An O atom (bonded to 1 In and 2 Zn at 1.93 to 2.09 Å) in amorphous In-Ga-Zn oxide (In:Ga:Zn = 5:1:6) (defect-free, quenched sample 3) was studied in LAK on r²SCAN geometries (remark: such values missed their lab check; a learned potential made the glass), where its C_Q (e²qQ/h) of ¹⁷O equals -4.76 MHz.

Within rev-vdW-DF2, inward diffusion of C at the Ru/Si-terminated CsCl-type RuSi(110) surface (starting at the energetically preferred surface site and ending at the preferred site in the first 2.15 Å below the surface, 1.4 C atoms/nm²) (remark: not checked against measurements) is found to have an overall activation energy (no ZPE) of 1.03 eV, a ZPE correction to E$_a$ of -0.03 eV and a preexponential factor A at 300 °C of 7.2e+12 s⁻¹.

an intermediate in the gas-phase protonolysis reaction IrF$_6$ + HCl → IrClF$_5$ + HF (quartet, whose only reacting bonds are the old Ir-F and the new H-F) was studied in r²SCAN-D4//ωB97X-D3(BJ) (remark: not checked against measurements; strong spin-orbit coupling is left out), where its relative enthalpy ΔH at 298 K (isolated reactants taken as zero) equals 82.0 kJ mol⁻¹.

Within HSE06 on r²SCAN geometries, an O atom (bonded to 3 In and 1 Zn at 2.10 to 2.14 Å) in a-In–Ga–Zn–O with cation ratio In:Ga:Zn = 5:1:3 (defect-free quenched configuration #4) (remark: such values missed their lab check; a learned potential made the glass) is found to have a C_Q (e²qQ/h) of ¹⁷O of -3.15 MHz.

Within ωB97X-D3(BJ), the reactant complex of the gas-phase abstraction Ru(chd)(CO)3 + CH3 → Ru(cyclo[CH2CHCHCHCHCH])(CO)3 + CH4 (doublet; chd: 1,3-cyclohexadiene) is found to have a length of the C–H bond that is cleaved in the reaction of 1.10 Å, a carbon-hydrogen bond order from Mayer analysis for the bond that the reaction breaks of 0.94, a separation of the carbon and hydrogen atoms between which the reaction forms a bond of 3.64 Å and a Mayer bond order for the carbon–hydrogen bond established in the course of the reaction of 0.00.

Within optB86b-vdW, parallel-stacked bilayer WSe$_2$ in AbA BcB registry (at 1 GPa vertical pressure, sites listed from the bottom up, capitals for anions) (remark: not checked against measurements) is found to have an electrostatic potential difference (vacuum above minus vacuum below) of -64.6 mV, an ω$_{shear}$ (rigid layers) of 17.3 cm⁻¹, a layer-breathing phonon frequency with the layers treated as rigid of 30.0 cm⁻¹, a splitting between the two highest valence bands at K of 76 meV and an interlayer electrostatic potential difference (top minus bottom, averaged over each layer's atoms) of -62.3 mV.

Within optB88-vdW//r²SCAN+rVV10, the reaction Ru(EtCp)2 → Ru(EtCp)* + EtCp* (Ru(EtCp)2 = bis(ethylcyclopentadienyl)ruthenium) on a-Ta$_2$O$_5$ with a surface OH coverage of 4.7 per nm² (cell footprint 1.27 nm²) (remark: r2SCAN+rVV10 missed its lab check on barriers; a lower path may exist; one patch of a glass that a learned potential made; the slab has a lower form) is found to have an activation energy from the adsorbed state of 2.84 eV and a transition-state energy relative to the separated reactants of 1.29 eV.

Within HSE06 on r²SCAN+rVV10 geometries, a free-standing (001) film of 6 cation layers cut from polar orthorhombic (Pca21) HfO2 (polar axis c, with 2 × (O replaced by NH) on each face per 26 Å² cell, faces named by its polarization as cut) (remark: not checked against measurements; the film left that phase as it relaxed, and what it became depends on the search; rough, as the bare film leaves this phase) is found to have a ΔE per O → NH substitution vs. the bare slab (NH$_3$ in, H$_2$O out, negative if favorable) of 0.991 eV.

Within r²SCAN+rVV10, the band of the antisymmetric deformation of CH3 bonded to C (mixed with the scissor of CH2 bonded to C and N; antisymmetric deformation of CH3 bonded to N; 7 modes per cell) at the reacting site before the step O-H* + O-Hf(NEtMe)3* → (O)2Hf(NEtMe)2* + HNEtMe (earlier: Hf(NEtMe)4 binds at O-H and loses NEtMe as HNEtMe) on OH-terminated amorphous SiO$_2$ (4.1 OH nm⁻²) (cell covering 1.5 square nanometres) (remark: such values missed their lab check in r2SCAN+rVV10; one small patch, and a learned potential made the glass) is found to have a harmonic wave number of the lowest-energy mode in the band of 1469 cm⁻¹, an upper end of the band's harmonic frequency range of 1495 cm⁻¹, a harmonic wavenumber for polarization perpendicular to the surface of 1484 cm⁻¹ and a harmonic frequency for in-plane polarization of 1478 cm⁻¹.

Within r2SCAN meta-GGA, H_i defect in amorphous In-Ga-Zn oxide, cation ratio In:Ga:Zn = 2:1:2 (charge +1, hydroxyl O bonded to Ga at 2.00 Å and In at 2.13 and 2.47 Å, next O at 1.67 Å from H) (remark: a learned potential made the glass; this method's wavenumbers just missed their lab check) is found to have a harmonic wavenumber of the O–H stretching mode of 3015 cm⁻¹, an interatomic distance of the O–H bond of 1.000 Å and a Bader charge of H of 0.63 e.

Within HSE06 hybrid DFT, tetragonal Pt$_5$AgSi in P4/mmm (remark: not checked against measurements) is found to have a ρ₀λ product along a (constant mean free path approximation) of 8.94 ×10⁻¹⁶ Ω m², a (ρ₀λ)_c, constant mean free path of 8.50 ×10⁻¹⁶ Ω m² and a product of bulk resistivity and electron mean free path, averaged over current directions, with constant mean free path of 8.79 ×10⁻¹⁶ Ω m².

Within r²SCAN+rVV10, Gd-doped layered hexagonal AlN (8.33% of cation sites, layers held flat) (on a wurtzite-phase (0001) template at +3% epitaxial strain, single quasirandom Al$_{44}$Gd$_4$N$_{48}$ supercell) is found to have an average effective coordination number of Al of 4.0, a mean bond length around Al of 1.899 Å, an average effective coordination number of Gd of 4.7, a mean bond length around Gd of 2.208 Å, an average effective coordination number of N of 3.8 and a mean bond length around N of 1.905 Å.

a 6-atom Al cluster on hydroxylated α-Al2O3(0001), with 15.3 bridging OH per nm² (unreacted with the surface) was studied in HSE06+D3(BJ)//r²SCAN+rVV10 (remark: the same calculation in r2SCAN+rVV10 missed its lab check; rests on an intact structure that is metastable against reacting with the surface; the flat form isn't level), where its energy of the heaped or upright form less the flat-lying form equals -1.61 eV.

Within optB88-vdW//r²SCAN+rVV10, MoCl5 adsorbed on a full inhibitor layer of HCOOH (bound by HCOOH + NH2* → CHO2* + NH3; 4.3 per nm²) on NH$_2$/NH-terminated amorphous Si$_3$N$_4$ (4.3 NH$_2$/nm², 4.3 NH/nm²) (cell footprint 1.16 nm²) (remark: not checked against measurements; one patch of a glass that a learned potential made; the slab has a lower form) is found to have an adsorption energy for molecular (undissociated) adsorption, negative if favourable of -1.14 eV.

Within r²SCAN+rVV10, ZrCp(NMe2)3 adsorbed on bare AlN(10-10) (molecularly adsorbed at 0.59 per nm²) (remark: partly dissociated, with a bond stretched by over 18%; at best metastable, as a reacted form is lower in r2SCAN+rVV10) is found to have a shortest Zr_ads–N_surf bond distance of 2.24 Å, a shortest N_ads–Al_surf bond distance of 1.90 Å, a largest change in d(Zr–N) from the free to the adsorbed molecule of 0.474 Å, a largest change in d(Zr–C) from the free to the adsorbed molecule of 0.139 Å and a largest change in d(C–N) from the free to the adsorbed molecule of 0.040 Å.

Within scalar-relativistic MP2, a single gas-phase pair of neutral He and Mn atoms (lowest electronic state found, relative to the separated-atom limit) (remark: not checked against measurements) is found to have an interaction energy at a separation of 1.2 Å of 6.290 eV, an interaction energy at a separation of 1.3 Å of 4.497 eV, an interaction energy at a separation of 1.4 Å of 3.280 eV, an interaction energy at a separation of 1.5 Å of 2.470 eV, an interaction energy at a separation of 1.6 Å of 1.913 eV and an interaction energy at a separation of 1.8 Å of 1.219 eV.